CH2CH(ads) → CH2(ads) + CH(ads) on Al-terminated theta-CuAl2(001) by r²SCAN+rVV10//rev-vdW-DF2 (remark: the same calculation in rev-vdW-DF2 missed its lab check) -> activation barrier from the adsorbed reactant 1.70 eV
TaC (space group Fm-3m), Al at the C position (Al_C) by optB86b-vdW on r²SCAN geometries (remark: not checked against measurements) -> solution energy (against bulk Al and diamond) 5.60 eV
initially bare InP(110), after adsorbing 4.1 HF per nm², 1.47 nm² cell by r²SCAN+rVV10 (remark: a rebuilt layer, which a real surface needn't reach) -> mean Bader charge (added F bonded to 1 In) -0.76 e, mean F-In bond length (added F bonded to 1 In) 1.992 Å
NH2* on Br-precovered Mo(110), 6.2 Br nm⁻², surface cell area 1.12 nm² by r²SCAN+rVV10//rev-vdW-DF2 (remark: the same calculation in rev-vdW-DF2 missed its lab check on clean surfaces) -> formation energy (against NH3(g) and H2(g)) -1.12 eV, change in adsorption energy from the clean surface (positive if weaker) 0.18 eV
bare RuAl(110), surface Al atom (bonded to 6 Ru and 4 Al, and to W of the adsorbate; 0.1 Å below the adsorbate-free surface's top heavy atom; one of 2 alike) beside reacted WCl5 (split into Cl3W (on Al and Ru) and 2 × Cl (on Al and Ru)), coverage 1.00 per nm² by RPBE ΔSCF on r²SCAN+rVV10 geometries (remark: its lab check passed, but had no case like this; its calibration, in a metal, may not carry over; other products may be lower) -> core-level Al 2p3/2 binding energy (from the Fermi level, calibrated to one measured line) 72.00 eV
Ge-doped wurtzite GaN with Ge on 6.25% of cation sites and charge-compensating vacancies on 2.08% of cation sites, unstressed, disorder represented by a single Ga44Ge3N48 quasirandom cell by DFT-PBEsol (remark: not checked against measurements) -> longitudinal sound speed along c at open circuit 7.84 km/s
gas-phase dissociation SiH2(PMe3) → SiH(PMe3) + H by B2GP-PLYP-D3(BJ)//ωB97X-D3(BJ) (remark: not checked against measurements) -> bond dissociation energy at 0 K 3.15 eV
Pd5Pb3 (space group C2/c), DFT structure at the r2SCAN level, a axis longest and c shortest by PBEsol + Boltzmann transport with a constant relaxation time (remark: the same calculation in r2SCAN missed its lab check on Hall coefficients for a constant mean free path) -> ordinary weak-field Hall coefficient at 295 K (negative if electron-like) (averaged over directions) -0.920 ×10⁻¹⁰ m³/C
gaseous WO2Br2⁺, doublet, cation of: dibromodioxotungsten by ωB97X-D3(BJ) -> highest Hirshfeld spin population on one O atom 0.84, Hirshfeld spin population on each Br atom 0.00
Al-terminated γ-TiAl(110) with one Al atom replaced by Mg at a depth of 5.5 Å, 4-atom cell indexing by r²SCAN+rVV10 on rescaled rev-vdW-DF2 geometries (remark: the same calculation in rev-vdW-DF2 missed its lab check on pure metals; the slab may have a lower magnetic state) -> substitution energy (Mg taken from solid Mg, Al returned to solid Al) 1.49 eV
gaseous WOF2, name: difluorooxotungsten by ωB97M-V without VV10//ωB97X-D3(BJ) -> dipole moment 1.48 D
the reaction SiH3Cl* → SiH3* + Cl* on Cu(111) by harmonic transition-state theory on RPBE//rev-vdW-DF2 (remark: the reactant is unbound in this method, so this means little) -> log10 of the forward rate constant in s⁻¹ (200 °C) 7.6, log10 of the forward rate constant in s⁻¹ (300 °C) 8.4, log10 of the forward rate constant in s⁻¹ (400 °C) 9.0